First-principles data

| Compound | Space group | System | Theory | Remark | Result |
|---|---|---|---|---|---|
| VWGe4 | C2/m | - | r2SCAN | - | lattice parameter a 8.814 angstrom; cell length b 3.295 angstrom; lattice parameter c 6.574 angstrom; density 9.846 g/cc; mean NN distance 2.653 angstrom; cell angle beta (conventional cell) 111.9 degrees |
| P2RhRuSr | I-4m2, no. 119 | zirconium substitutional on strontium (Zr_Sr), on 1 of 5 sublattice sites | r2SCAN | - | lattice parameter a 3.956 angstrom; lattice parameter c 11.50 angstrom; mean dopant–neighbour distance over the 16 closest atoms 3.374 angstrom; volume change per atom -3.071 % |
| AgFeI4 | I-4, no. 82 | selenium substitutional on iodine (Se_I), 5% Se doping | PBEsol | not the ground state | lattice parameter a 6.104 angstrom; lattice parameter c 11.44 angstrom; mean dopant–neighbour distance over the 2 closest atoms 2.367 angstrom; volume change per atom -3.218 % |
| SnTiZr | P4/nmm, no. 129 | - | r2SCAN | - | lattice parameter a 4.028 angstrom; lattice parameter c 7.753 angstrom |
| Nb5Ir4Zn | P4/mmm | - | r2SCAN | - | lattice parameter a 2.860 angstrom; lattice parameter c 19.39 angstrom |
| CuPd2Sn | P4/mmm, no. 123 | - | r2SCAN | - | lattice parameter a 3.999 angstrom; lattice parameter c 3.839 angstrom |
| Au2IrZn5 | I4/mmm, no. 139 | - | r2SCAN | - | lattice parameter a 4.017 angstrom; lattice parameter c 14.53 angstrom; density 12.94 g/cc; mean NN distance 2.668 angstrom; minimum atomic pair distance r_min 2.642 angstrom |
| C6Hf5Sc | - | film with its surfaces parallel to the (010) planes, around 10 Å thick, {110} surface in the parent cubic setting | PBEsol | - | lattice parameter a 5.637 angstrom; cell length b 5.647 angstrom; mean NN distance 2.222 angstrom; z_max − z_min of the atomic positions 8.074 angstrom |
| Cr7Mo6 | R-3m, no. 166 | - | PBEsol | - | lattice parameter a 4.778 angstrom; lattice parameter c 26.12 angstrom; density 9.066 g/cc; mean NN distance 2.485 angstrom; minimum atomic pair distance r_min 2.372 angstrom |
| Hf2NZn | Cmcm, no. 63 | - | r2SCAN | - | lattice parameter a 3.220 angstrom; cell length b 5.581 angstrom; lattice parameter c 13.83 angstrom; density 11.66 g/cc; mean NN distance 2.399 angstrom; Hf–neighbour distance averaged over the 3 closest atoms 2.233 angstrom |
| C2SiZr4 | Cmcm, no. 63 | boron substitutional on carbon (B_C), on 1 of 8 sublattice sites | r2SCAN | - | lattice parameter a 3.458 angstrom; cell length b 11.27 angstrom; lattice parameter c 11.73 angstrom; mean dopant–neighbour distance over the 6 closest atoms 2.398 angstrom; volume change per atom 0.884 % |
| BGe3V5 | P63/mcm, no. 193 | lead substitutional on germanium (Pb_Ge), 16.7% Pb doping | r2SCAN | - | lattice parameter a 7.436 angstrom; lattice parameter c 4.962 angstrom; mean dopant–neighbour distance over the 13 closest atoms 2.830 angstrom; volume change per atom 4.450 % |
| MoNi5Pt6 | - | film with its surfaces parallel to the (001) planes, ~11 Å thick ({110} of the parent tetragonal lattice) | PBEsol | - | lattice parameter a 3.799 angstrom; cell length b 7.276 angstrom; mean NN distance 2.566 angstrom; z_max − z_min of the atomic positions 9.437 angstrom |
| B4CuO7 | Cmcm, no. 63 | - | r2SCAN | - | lattice parameter a 10.80 angstrom; cell length b 6.476 angstrom; lattice parameter c 5.108 angstrom |
| Al2Ga3InN6 | P31m, no. 157 | - | HSE06 | - | lattice parameter a 5.566 angstrom; lattice parameter c 5.185 angstrom; density 5.513 g/cc; mean NN distance 1.929 angstrom; minimum atomic pair distance r_min 1.875 angstrom |
| CsBH4 | - | (001) film, about 14 Å thick (on the ordered crystal's own axes) | PBEsol | - | lattice parameter a 5.099 angstrom; z_max − z_min of the atomic positions 12.21 angstrom |
| AsBaRh2Sn | I4mm, no. 107 | - | r2SCAN | - | lattice parameter a 4.165 angstrom; lattice parameter c 13.50 angstrom |
| Nb3O10Sr4 | I4/mmm, no. 139 | yttrium substitutional on strontium (Y_Sr) (9-fold site), on 1 of 8 sublattice sites | r2SCAN | - | lattice parameter a 4.042 angstrom; lattice parameter c 28.40 angstrom; volume change per atom -0.775 % |
| Ca2Ga2O5 | Ima2, no. 46 | - | HSE06 | - | lattice parameter a 14.57 angstrom; cell length b 5.577 angstrom; lattice parameter c 5.361 angstrom |
| NaO6SrTa2 | Cmmm, no. 65 | - | r2SCAN | - | lattice parameter a 7.924 angstrom; cell length b 7.938 angstrom; lattice parameter c 4.007 angstrom |
| BiO2Y2 | I4/mmm, no. 139 | palladium substitutional on bismuth (Pd_Bi), on 1 of 5 sublattice sites | r2SCAN | - | lattice parameter a 3.872 angstrom; lattice parameter c 13.28 angstrom; mean dopant–neighbour distance over the 20 closest atoms 3.772 angstrom; volume change per atom -1.370 % |
| CoPdSi | P4/nmm | Ga substituting for Si, 1 in 8 | r2SCAN | - | lattice parameter a 3.517 angstrom; lattice parameter c 6.176 angstrom; mean dopant–neighbour distance over the 9 closest atoms 2.497 angstrom; volume change per atom 1.634 % |
| La3Pt2Si4 | C2/m, no. 12 | - | r2SCAN | - | lattice parameter a 11.47 angstrom; cell length b 4.177 angstrom; lattice parameter c 8.463 angstrom; density 7.609 g/cc; mean NN distance 2.673 angstrom; cell angle beta (conventional cell) 98.48 degrees |
| B2 AlPd | - | iron substitutional on palladium (Fe_Pd), on 1 of 16 sublattice sites | r2SCAN | - | lattice parameter a 3.044 angstrom; mean dopant–neighbour distance over the 8 closest atoms 2.576 angstrom; volume change per atom -0.759 % |
| As4La8PSe3 | R-3m, no. 166 | - | r2SCAN | - | lattice parameter a 8.697 angstrom; lattice parameter c 21.28 angstrom |
| SrCaGa4O8 | Imm2 | - | HSE06 | - | lattice parameter a 8.094 angstrom; cell length b 9.132 angstrom; lattice parameter c 5.160 angstrom |
| Ni5In3Sn2 | Cmcm | - | r2SCAN | - | lattice parameter a 4.191 angstrom; cell length b 12.71 angstrom; lattice parameter c 11.96 angstrom; density 9.125 g/cc; mean NN distance 2.594 angstrom; minimum atomic pair distance r_min 2.576 angstrom |
| Co4AsSb3 | Pmm2 | Sn substituting for As, 1 in 4 | r2SCAN | - | lattice parameter a 3.789 angstrom; cell length b 5.140 angstrom; lattice parameter c 6.558 angstrom; mean dopant–neighbour distance over the 6 closest atoms 2.606 angstrom; volume change per atom 1.123 % |
| N12OP6Zn4 | I-43m, no. 217 | gallium substitutional on zinc (Ga_Zn), on 1 of 8 sublattice sites | r2SCAN | - | lattice parameter a 8.049 angstrom; mean dopant–neighbour distance over the 4 closest atoms 2.163 angstrom; volume change per atom 0.961 % |
| CSi6 | R3m, no. 160 | aluminum substitutional on carbon (Al_C) (site 1 of 2), on 1 of 8 sublattice sites | r2SCAN | - | lattice parameter a 3.673 angstrom; lattice parameter c 63.63 angstrom; mean dopant–neighbour distance over the 4 closest atoms 2.411 angstrom; volume change per atom 2.288 % |
| AlGa6Mg | P4/mmm, no. 123 | - | r2SCAN | - | lattice parameter a 4.177 angstrom; lattice parameter c 8.013 angstrom |
| MoAl5 | P6322 | Cd substituting for Mo, 1 in 6 | r2SCAN | - | lattice parameter a 4.888 angstrom; lattice parameter c 8.965 angstrom; mean dopant–neighbour distance over the 12 closest atoms 2.868 angstrom; volume change per atom 2.144 % |